Calculated properties

PbSc2ZrO6 (space group I-42m) by DFT (PBEsol) → theoretical band gap 2.69 eV
ZrSiGe2 (space group P-4m2) by DFT-LDA → N(E) within ~0.2 eV of EF 0.670 states/eV per atom, mean carrier speed at the Fermi energy 2.853 10⁵ m/s
Mo2SSe3, free-standing 2D crystal, uniaxially strained by +2% along a shortest lattice vector by DFT (PBE) (remark: doubtful) → ionisation energy 5.33 eV
Cd3SeTe2 (space group P3m1) by vdW-DF-cx (remark: doubtful: it includes the strain energy of another functional's geometry) → formation energy -0.38 eV/atom
Li2Si (space group R-3m) by LDA (VWN) → N(E) within ~0.2 eV of EF 0.183 states/eV per atom
ScZnAlO4 (space group R3m), (0001) plane strained biaxially by +0.75% by DFT-LDA → average electron effective mass 0.42 m_e
ZrPtSe4 (space group P-3m1) by PBE+D3(BJ) (remark: without LO-TO splitting) → highest-frequency Γ mode without LO–TO splitting 259 cm-1
Ba2N (space group R-3m), pressure: 2 GPa by DFT (PBE) → N(E) within ~0.2 eV of EF 0.665 states/eV per atom, mean carrier speed at the Fermi energy 2.770 10⁵ m/s, ħω_p (directional average) 2.242 eV, intraband plasma frequency ωp (E ∥ ab) 2.601 eV, free-carrier plasma energy in the c direction 1.244 eV, direction-averaged ρλ 28.65 10⁻¹⁶ Ω m²
Zr2S2SeTe, sheet by BLYP → electron affinity χ 4.70 eV
CoNi7Si4 (space group P-3m1), pressure: 15 GPa by DFT (PBE) → atomic volume 10.3 A^3/atom
ScLuO3 (space group P3m1), +2.4% biaxial strain in the (0001) plane, other dimensions held by DFT (PBE) → theoretical minimum vertical band gap 3.861 eV
HfZr3O8 (space group Pmmm), cell parameters taken from HfTi3O8 by r2SCAN meta-GGA → hole eff. mass (directional harmonic avg.) 1.786 m_e